Task: estimate the DFT-r2SCAN result for a Zn atom (neighbours O at 1.90, 1.92 and 1.96 Å; H at 1.89 Å; nearest metal Ga at 2.95 Å; 1.89 Å from the defect) at an O vacancy holding one H (charge 0; as H on metal; the missing O was bonded to 2 In, 1 Ga and 1 Zn; nearest metals In at 1.9 Å, Zn at 2.0 Å, Ga at 2.6 Å, In at 2.6 Å and Zn at 3.0 Å) in amorphous InGaZnO_x (In/Ga/Zn molar ratio 1/3/6) (remark: not checked against measurements; a learned potential made the glass; the isotropic part lacks core polarization; this form is never the stable one in HSE06).
Answer: isotropic HFCC of ⁶⁷Zn 9.9 MHz, smallest-magnitude ⁶⁷Zn A-tensor principal component 8.8 MHz, intermediate-magnitude principal value of the ⁶⁷Zn hyperfine tensor 9.4 MHz and largest-magnitude principal component of the zinc-67 hyperfine interaction 11.7 MHz

Task: estimate the HSE06 on r2SCAN geometries result for a Zn atom (neighbours O at 1.89, 1.97 and 2.02 Å; nearest metal Ga at 2.78 Å; 1.72 Å from the defect) at an O vacancy (charge +1; the missing O was bonded to 1 Ga and 2 Zn; nearest metals Zn at 1.7 Å, Ga at 1.9 Å, Zn at 2.1 Å, Ga at 3.1 Å and Ga at 3.4 Å) in amorphous ternary oxide containing gallium and zinc in a mole ratio of 1 to 1 (remark: not checked against measurements; a learned potential made the glass; the isotropic part lacks core polarization; this form is never the stable one in HSE06).
Answer: isotropic HFCC of ⁶⁷Zn 152 MHz, smallest-magnitude ⁶⁷Zn A-tensor principal component 139 MHz, intermediate-magnitude principal value of the ⁶⁷Zn hyperfine tensor 143 MHz and largest-magnitude principal component of the zinc-67 hyperfine interaction 174 MHz

Q: What does DFT-r2SCAN give for a Zn atom (neighbours O at 1.88 and 2.19 Å; H at 1.68 Å; nearest metal Ga at 2.54 Å; 1.68 Å from the defect) at an O vacancy holding one H (charge 0; as H on metal; the missing O was bonded to 1 In and 2 Zn; nearest metals Zn at 1.9 Å, In at 2.4 Å, Zn at 2.9 Å, Ga at 3.1 Å and Ga at 3.4 Å) in amorphous InGaZnO4 of low density (5.24 g/cm³) (remark: not checked against measurements; a learned potential made the glass; the structure isn't a minimum in HSE06; the isotropic part lacks core polarization; this form is never the stable one in HSE06)?
A: The isotropic HFCC of ⁶⁷Zn is 330 MHz, the smallest-magnitude ⁶⁷Zn A-tensor principal component is 314 MHz, the intermediate-magnitude principal value of the ⁶⁷Zn hyperfine tensor is 318 MHz and the largest-magnitude principal component of the zinc-67 hyperfine interaction is 357 MHz.

Q: What does HSE06 on r2SCAN geometries give for a Zn atom (neighbours O at 1.93, 1.95, 2.00 and 2.09 Å; nearest metal Zn at 2.91 Å; 2.7 Å from the defect) at interstitial H (charge 0; as H on metal; nearest metals Zn at 1.6 Å, Zn at 1.7 Å, Ga at 2.6 Å, Zn at 2.7 Å and Zn at 2.9 Å) in amorphous Ga-Zn oxide (Ga:Zn = 1:2) (remark: a learned potential made the glass; the structure isn't a minimum in HSE06; the isotropic part lacks core polarization; this form is never the stable one in HSE06)?
A: The isotropic HFCC of ⁶⁷Zn is -14.0 MHz, the smallest-magnitude ⁶⁷Zn A-tensor principal component is -13.3 MHz, the intermediate-magnitude principal value of the ⁶⁷Zn hyperfine tensor is -13.5 MHz and the largest-magnitude principal component of the zinc-67 hyperfine interaction is -15.3 MHz.

Q: What does LAK on r2SCAN geometries give for a Zn atom (neighbours O at 1.84, 1.98 and 2.02 Å; nearest metal Ga at 2.76 Å; 1.71 Å from the defect) at an O vacancy (charge +1; the missing O was bonded to 1 Ga and 3 Zn; nearest metals Ga at 1.7 Å, Zn at 1.7 Å, Zn at 2.2 Å, Zn at 2.6 Å and Zn at 2.9 Å) in amorphous InGaZnO_x (In/Ga/Zn molar ratio 1/1/4) (remark: not checked against measurements; a learned potential made the glass; the isotropic part lacks core polarization; this form is never the stable one in HSE06)?
A: The isotropic HFCC of ⁶⁷Zn is -3.8 MHz, the smallest-magnitude ⁶⁷Zn A-tensor principal component is -8.2 MHz, the intermediate-magnitude principal value of the ⁶⁷Zn hyperfine tensor is 12.4 MHz and the largest-magnitude principal component of the zinc-67 hyperfine interaction is -15.7 MHz.

Q: What does HSE06 on r2SCAN geometries give for a Zn atom (neighbours O at 1.87, 1.94, 2.00 and 2.10 Å; nearest metal Zn at 2.83 Å; 3.14 Å from the defect) at interstitial H (charge 0; as H on metal; nearest metals Zn at 1.7 Å, Zn at 2.0 Å, Zn at 2.0 Å, Zn at 2.7 Å and Zn at 3.1 Å) in amorphous ternary oxide containing indium and zinc in a mole ratio of 1 to 3 (remark: a learned potential made the glass; the structure isn't a minimum in HSE06; the isotropic part lacks core polarization; this form is never the stable one in HSE06)?
A: The isotropic HFCC of ⁶⁷Zn is -5.7 MHz, the smallest-magnitude ⁶⁷Zn A-tensor principal component is -5.1 MHz, the intermediate-magnitude principal value of the ⁶⁷Zn hyperfine tensor is -5.7 MHz and the largest-magnitude principal component of the zinc-67 hyperfine interaction is -6.2 MHz.

Task: estimate the DFT-r2SCAN result for a Zn atom (neighbours O at 1.86, 1.93 and 1.96 Å; nearest metal Ga at 2.52 Å; 2.68 Å from the defect) at an O vacancy holding one H (charge 0; as H on metal; the missing O was bonded to 1 Ga and 3 Zn; nearest metals Ga at 1.7 Å, Zn at 2.2 Å, Zn at 2.3 Å, Zn at 2.7 Å and Zn at 3.3 Å) in amorphous Ga-Zn oxide (Ga:Zn = 1:5) (remark: not checked against measurements; a learned potential made the glass; it may ionize in a larger cell; the isotropic part lacks core polarization; this form is never the stable one in HSE06).
Answer: isotropic HFCC of ⁶⁷Zn 121 MHz, smallest-magnitude ⁶⁷Zn A-tensor principal component 107 MHz, intermediate-magnitude principal value of the ⁶⁷Zn hyperfine tensor 111 MHz and largest-magnitude principal component of the zinc-67 hyperfine interaction 145 MHz

Q: What does HSE06 on r2SCAN geometries give for a Zn atom (neighbours O at 1.92, 1.94 and 2.05 Å; nearest metal Ga at 2.70 Å; 2.34 Å from the defect) at an O vacancy (charge +1; the missing O was bonded to 1 In, 1 Ga and 1 Zn; nearest metals In at 2.3 Å, Zn at 2.3 Å, Ga at 2.6 Å, Zn at 3.2 Å and Ga at 3.6 Å) in amorphous InGaZnO_x (In/Ga/Zn molar ratio 1/3/2) (remark: not checked against measurements; a learned potential made the glass; it may ionize in a larger cell; the isotropic part lacks core polarization; this form is never the stable one in HSE06)?
A: The isotropic HFCC of ⁶⁷Zn is 184 MHz, the smallest-magnitude ⁶⁷Zn A-tensor principal component is 177 MHz, the intermediate-magnitude principal value of the ⁶⁷Zn hyperfine tensor is 178 MHz and the largest-magnitude principal component of the zinc-67 hyperfine interaction is 195 MHz.

Task: estimate the LAK on r2SCAN geometries result for a Zn atom (neighbours O at 1.94, 1.96, 2.01 and 2.03 Å; H at 1.80 Å; nearest metal Zn at 2.85 Å; 1.8 Å from the defect) at interstitial H (charge 0; as H on metal; nearest metals Zn at 1.8 Å, Zn at 1.8 Å, In at 2.1 Å, Zn at 2.9 Å and In at 3.5 Å) in amorphous InGaZnO_x (In/Ga/Zn molar ratio 5/1/6) (remark: a learned potential made the glass; the structure isn't a minimum in HSE06; the isotropic part lacks core polarization; this form is never the stable one in HSE06).
Answer: isotropic HFCC of ⁶⁷Zn -40.0 MHz, smallest-magnitude ⁶⁷Zn A-tensor principal component -28.5 MHz, intermediate-magnitude principal value of the ⁶⁷Zn hyperfine tensor -37.2 MHz and largest-magnitude principal component of the zinc-67 hyperfine interaction -54.2 MHz

Task: estimate the LAK on r2SCAN geometries result for a Zn atom (neighbours O at 2.00, 2.06, 2.06, 2.12, 2.17 and 2.32 Å; nearest metal Zn at 2.95 Å; 3.95 Å from the defect) at interstitial H (charge 0; as H on metal; nearest metals Zn at 1.7 Å, In at 2.2 Å, Zn at 2.4 Å, Zn at 2.6 Å and Zn at 3.2 Å) in amorphous InGaZnO_x (In/Ga/Zn molar ratio 1/1/2) (remark: a learned potential made the glass; the structure isn't a minimum in HSE06; the isotropic part lacks core polarization; this form is never the stable one in HSE06).
Answer: isotropic HFCC of ⁶⁷Zn -0.9 MHz, smallest-magnitude ⁶⁷Zn A-tensor principal component 1.9 MHz, intermediate-magnitude principal value of the ⁶⁷Zn hyperfine tensor -2.1 MHz and largest-magnitude principal component of the zinc-67 hyperfine interaction -2.6 MHz